Within r2SCAN+rVV10, one Cl<sub>2</sub> molecule + free-standing holey graphene (six-atom ring vacancy, 6 rim atoms each decorated with a single H) (dissociated) (remark: Cl comes free of the sheet; one such state, which may not be the lowest) is found to have a Bader charge of the molecule's atoms together of -0.97 e, a shortest distance from the molecule's Cl to the sheet's C of 1.85 Å and a net spin moment of 0.00 μB.
Within r2SCAN meta-GGA, Cl trapped at a vacancy of N in TiN (Fm-3m) (Cl next to 6 Ti and 12 N, including the vacancy's formation, Cl taken from HCl with release of H2, removed N referred to the pure element) (remark: not checked against measurements) is found to have a solution energy (without zero-point energy) of 5.45 eV and a solution energy (with zero-point energy) of 5.47 eV.
C<sub>6</sub>H<sub>6</sub> on Si-terminated tetragonal WSi<sub>2</sub>(112) was studied in optB88-vdW//rev-vdW-DF2 (remark: the same calculation in rev-vdW-DF2 missed its lab check), where its adsorption energy (negative if bound) equals -0.99 eV and its formation energy (against CH4(g) and H2(g)) equals 5.29 eV.
Within rev-vdW-DF2 with HSE06 band edges, F on O's site in WO3 (P21/c) (on the 4e site with 2 W neighbours at a mean 1.91 Å, with the pure elements as reservoirs) (remark: not checked against measurements) is found to have a formation energy with Fermi level in mid gap of -2.07 eV and a most stable charge with Fermi level in mid gap of 1 e.
an O vacancy close to the o-Hf<sub>0.5</sub>Zr<sub>0.5</sub>O<sub>2</sub>(100)/a-SiO<sub>2</sub> heterointerface (0.6 Å from interface 1 in a-SiO<sub>2</sub>, coordinated by 1 Hf and 1 Si) was studied in HISS (remark: one site in one model; shallow levels aren't counted; includes a wider rearrangement of the stack), where its stable charge with the Fermi level at the VBM of orthorhombic Hf0.5Zr0.5O2 equals 2 e and its stable charge with the Fermi level at the CBM of orthorhombic Hf0.5Zr0.5O2 equals 0.00 e.
near-interface H interstitial in nitrided SiO<sub>2</sub>/4H-SiC on the polar faces (4.9 Å into the 4H-SiC from interface 1, the Si face, (0001), of 4H-SiC against nitrided SiO2, bonded to 1 C + 1 Si at charge +1, bonded to 4 Si at charge -1) was studied in HSE06 hybrid DFT (remark: one site in one model; a metastable level; this method missed its lab check), where its transition level above valence band of 4H-SiC (+1/0) equals 2.36 eV, its transition level below conduction band of 4H-SiC (+1/0) equals 0.78 eV, its transition level above valence band of amorphous SiO2 (+1/0) equals 4.86 eV and its transition level below conduction band of amorphous SiO2 (+1/0) equals 2.61 eV.
the gas-phase dissociative ionization e⁻ + CoCl2(OH2) → CoCl(OH2)⁺ + Cl + 2 e⁻ was studied in ωB97M-V//ωB97X-D3(BJ) (remark: not checked against measurements), where its thermochemical threshold energy at 0 K equals 11.32 eV.
Si-site Fe in 4H-carborundum (4H polytype, charge 0, spin 2, on the hexagonal site of Si, about Cs symmetry, nucleus: Si with 4 C at 1.86 to 1.89 Å, 3.09 Å from the atom with the most spin, the higher in isotropic coupling's size of 2 such) was studied in HSE06 hybrid DFT (remark: the isotropic part lacks core polarization), where its isotropic ²⁹Si hyperfine coupling a equals -5.98 MHz and its axial ²⁹Si hyperfine coupling b (A∥ = a + 2b) equals -0.81 MHz.
Within RPBE + Boltzmann transport, ZrNi2Al5 (I4/mmm) (remark: the same calculation in r2SCAN missed its lab check) is found to have a phonon-limited resistivity at 295 K (along a) of 12.3 μΩ cm, a phonon-limited resistivity at 295 K (along c) of 27.9 μΩ cm and a phonon-limited resistivity at 295 K (averaged over directions) of 15.2 μΩ cm.
Within LAK on r2SCAN geometries, Ga-substituted Si<sub>3</sub>Ge (P-4m2, 12.5% of the Ge sublattice, dopant concentration 1.5×10²¹ cm⁻³) (ordered alloy, periodically repeated neutral dopants, lattice constants fixed at the undoped r2SCAN values, no SOC) (remark: not checked against measurements) is found to have a number of free holes per dopant of 1.
Interstitial Ta in HfZrO4 (Cmmm) (with the pure elements as reservoirs) was studied in HSE06 hybrid DFT (remark: a lower state may be missing; an unsure finite-size correction; a hybrid suits this metal reservoir poorly; not checked against measurements), where its formation energy with Fermi level in mid gap equals -0.81 eV, its most stable charge with Fermi level in mid gap equals 5 e and its formation energy with Fermi level at valence band top (charge +5) equals -14.11 eV.
Within GGA-PBEsol, Cu self-diffusion along the Σ3 (112)[1-10] symmetric tilt grain boundary in fcc Cu (remark: the same calculation in r2SCAN missed its lab check) is found to have a migration barrier of the Cu vacancy (along [1-10]) of 0.39 eV, a migration barrier of the Cu vacancy (along [11-1]) of 0.69 eV, a migration barrier of the Cu self-interstitial (along [1-10]) of 0.39 eV and a migration barrier of the Cu self-interstitial (along [11-1]) of 0.42 eV.